{"formula": "tetragonal TlS(100) surface", "sg": "I4/mcm, No. 140", "case": "7.7 Å film", "xc": "r2SCAN+rVV10", "remark": "doubtful: it includes the strain energy of another functional's geometry", "E_surf [J/m²]": 0.32}
{"formula": "Ni5Cu4", "sg": "I4/mmm", "case": "(001) surface, 5.2 Å film", "xc": "DFT-HSE06", "remark": "doubtful: it includes the strain energy of another functional's geometry", "E_surf [J/m²]": 1.12}
{"formula": "ScNi2Zn", "sg": "P4/mmm", "case": "(110) surface, 8.8 Å film", "xc": "DFT (LDA)", "remark": "doubtful: it includes the strain energy of another functional's geometry", "E_surf [J/m²]": 1.53}
{"formula": "cubic Ca2HgSn(110) surface", "sg": "Fm-3m, No. 225", "case": "16.0 Å film", "xc": "rev-vdW-DF2", "remark": "doubtful: it includes the strain energy of another functional's geometry", "E_surf [J/m²]": 0.73}